Calculated properties

[transition-state theory on r2SCAN+rVV10 (no better than guessing on published processes)] bare Cu(111) versus AlN(0001), with NH2 on three in four of the top Al atoms and NH3 on the rest, initial uptake of dichlorobis(cyclopentadienyl)hafnium with no inhibitor, precursor at 10 Pa (remark: this method missed its lab check on sticking probabilities; first steps on ideal surfaces, not a film's selectivity; the limits are for a further step that takes 1 s or no time; this approach missed its lab check on selectivity; uptake on AlN may be too high; uptake on Cu(111) may be too high): lower bound on the orders of magnitude by which uptake is faster on Cu(111) than on AlN at 150 °C = 16.5, lower bound on the orders of magnitude by which uptake is faster on Cu(111) than on AlN at 250 °C = 11.2, lower bound on the orders of magnitude by which uptake is faster on Cu(111) than on AlN at 350 °C = 9.2, upper bound of log_10(r_Cu(111)/r_AlN), r = uptake rate, at 150 °C = 19.7, upper bound of log_10(r_Cu(111)/r_AlN), r = uptake rate, at 250 °C = 16.5, upper bound of log_10(r_Cu(111)/r_AlN), r = uptake rate, at 350 °C = 14.3